* (100)-oriented cerium gallate surface [Pnma], 5.5 Å thick layer: SevenNet-l3i5 (machine-learned potential) surface energy σ 0.73 J/m2